{"compound": "S solute at the fcc Ir Σ5 (001) twist boundary", "system": "substitutional at Ir site, 1.35 solute atoms/nm²", "method": "LAK + Landauer transport", "remark": "the same calculation in r2SCAN missed its lab check on pure metals' clean boundaries; may not be converged", "RA_doped − RA_clean [fΩ m²]": 0.089, "area-normalized resistance [fΩ m²]": 0.712, "mean electron reflectivity [%]": 58.7, "G/A (Landauer) [×10¹⁵ S/m²]": 0.8235}
{"compound": "Mg at the Σ3 (111)[1-10] symmetric tilt grain boundary in bcc W", "system": "substitutional at W site, 5.75 solute atoms/nm²", "method": "LAK + Landauer transport", "remark": "the same calculation in r2SCAN missed its lab check on pure metals' clean boundaries; may not be converged", "RA_doped − RA_clean [fΩ m²]": 1.97, "area-normalized resistance [fΩ m²]": 3.65, "mean electron reflectivity [%]": 72.9, "G/A (Landauer) [×10¹⁵ S/m²]": 0.1998}
{"compound": "Mg at the Σ3 (111)[1-10] symmetric tilt grain boundary (coherent twin) in fcc Rh", "system": "substituting for Rh, 3.2 solute atoms per nm²", "method": "LAK + Landauer transport", "remark": "the same calculation in r2SCAN missed its lab check on pure metals' clean boundaries; may not be converged", "RA_doped − RA_clean [fΩ m²]": 0.223, "area-normalized resistance [fΩ m²]": 0.290, "mean electron reflectivity [%]": 39.3, "G/A (Landauer) [×10¹⁵ S/m²]": 1.356}